Calculated properties

formula & case & functional & remark & zinc 2p3/2 core-electron binding energy shift (ΔCEBE) from the same level in the substrate [eV] \\
\hline
ZnO(0001) (wurtzite, hydroxylated, 5.6 bridging OH/nm²) & surface Zn atom (bonded to 3 O, and to O of the adsorbate; 1.3 Å below the adsorbate-free surface's top heavy atom) beside the adsorbed product of the step O-ZnEt* + OH → O-Zn(OH)* + Et (earlier: ZnEt2 binds at O-H and loses Et as C2H6), coverage 0.92 per nm² & PBEsol ΔSCF on r2SCAN+rVV10 geometries & its lab check passed, but had no case like this; the slab has an unscreened polarization field; the slab's own field lowers the top's lines by roughly 0.2 eV against the substrate's; the product may have lower forms & 0.30 \\